Calculated properties

- YOF(0001) (R-3m) contacted by VRh3(100) (Pm-3m): r²SCAN+rVV10 with HSE06 band edges (remark: this method failed a lab check: a barrier's change between two metals on one substrate) n-type barrier height 2.47 eV, p-type barrier height 4.19 eV
- IrP3(100) (Im-3) contacted by TmAu(100) (Pm-3m): r²SCAN+rVV10 with HSE06 band edges (remark: this method failed a lab check: a barrier's change between two metals on one substrate; 4f levels left out) n-type barrier height 1.08 eV, p-type barrier height -0.384 eV
- Mo on Ga2AsSb(110): r²SCAN with HSE06 band edges (remark: this method failed a lab check: a barrier's change between two contacts on one III–V crystal; this method failed a lab check: a barrier's change between two nitrides or other such compounds on Si or Ge) n-type barrier height 0.0553 eV, p-type barrier height 0.356 eV
- CdGeAs2(110) (I-42d) contacted by Al(100) (Fm-3m): r²SCAN+rVV10 with HSE06 band edges (remark: this method failed a lab check: a barrier's change between two metals on one substrate) n-type barrier height -0.114 eV, p-type barrier height 0.568 eV
- RbSmS2(10-14) (R-3m) contacted by NbAs(101) (I41md), lattice match 3: r²SCAN+rVV10 with HSE06 band edges (remark: this method failed a lab check: a barrier's change between two metals on one substrate; 4f levels left out) n-type barrier height 0.551 eV, p-type barrier height 2.54 eV
- Pm-3m ErMg(110) on I-42d CuAlTe2(110): r²SCAN+rVV10 with HSE06 band edges (remark: this method failed a lab check: a barrier's change between two metals on one substrate; 4f levels left out) n-type barrier height 0.918 eV, p-type barrier height 1.19 eV
- Ru(0001)–X2 oxyorthosilicate-type Y2SiO5(−111) interface: r²SCAN+rVV10 with HSE06 band edges n-type barrier height 2.94 eV
- W(110)–rock salt-type NaF(001) interface: r²SCAN+rVV10 with HSE06 band edges n-type barrier height 3.39 eV
- interface between In and InAlAs2(110): r²SCAN with HSE06 band edges (remark: this method failed a lab check: a barrier's change between two contacts on one III–V crystal; this method failed a lab check: a barrier's change between two nitrides or other such compounds on Si or Ge) n-type barrier height 0.703 eV, p-type barrier height 0.658 eV
- P21/m Ir4Si5(10-1) on R-3m YOF(0001): r²SCAN+rVV10 with HSE06 band edges (remark: this method failed a lab check: a barrier's change between two metals on one substrate) n-type barrier height 2.83 eV, p-type barrier height 3.83 eV
- CaMg2Sb2(0001) (P-3m1) contacted by WN(0001) (P-6m2), lattice match 2: r²SCAN+rVV10 with HSE06 band edges (remark: this method failed a lab check: a barrier's change between two metals on one substrate) n-type barrier height 0.217 eV, p-type barrier height 0.958 eV
- a-AlLaO3/GaN insulator-semiconductor interface: r²SCAN with hybrid band edges (remark: a learned potential made the glass; this method failed a lab check: barrier for electrons) electron tunneling barrier 2.09 eV
- Fd-3m LaRh2(100) on Fd-3m C(100): r²SCAN+rVV10 with HSE06 band edges (remark: this method failed a lab check: a barrier's change between two metals on one substrate) n-type barrier height 4.18 eV, p-type barrier height 1.12 eV
- TiS2(0001) (P-3m1) contacted by TiTc(111) (Pm-3m), lattice match 2: r²SCAN+rVV10 with HSE06 band edges (remark: this method failed a lab check: a barrier's change between two metals on one substrate) n-type barrier height 0.242 eV, p-type barrier height 0.372 eV
- P63/mmc Ti2GaN(10-10) on R-3m KLaS2(10-14): r²SCAN+rVV10 with HSE06 band edges (remark: this method failed a lab check: a barrier's change between two metals on one substrate) n-type barrier height 0.597 eV, p-type barrier height 2.85 eV
- KNdTe2(10-14) (R-3m) contacted by PrH2(111) (Fm-3m): r²SCAN+rVV10 with HSE06 band edges (remark: this method failed a lab check: a barrier's change between two metals on one substrate; 4f levels left out) n-type barrier height 0.106 eV, p-type barrier height 1.48 eV